DFT results

## Al (Fm$\bar{3}$m), H atoms randomly occupying interstitial sites, concentration of 2.9 per 100 host sites, no thermal vibrations, isotropic average
LDA + Kubo-Greenwood on PBEsol geometries results
remark: not checked against measurements
ρ$_{res}$: 2.2 μΩ cm
ratio of residual resistivity ρ$_0$ to defect content: 0.76 μΩ cm per % of sites

## clean α-Al$_2$O$_3$(0001) surface, N atom (bonded to H and 2 Si, and to Al of the surface) of intact adsorbed SiMe3(NHSiMe3), coverage = 0.73/nm2
r²SCAN+rVV10 results
bond distance R(N–H): 1.03 Å
d$_{min}$(N–Si): 1.82 Å
N-Si bond length (max): 1.84 Å
adsorbate–surface N–Al bond length: 2.04 Å
height z (z = 0 at the top heavy atom of the adsorbate-free surface): 2.4 Å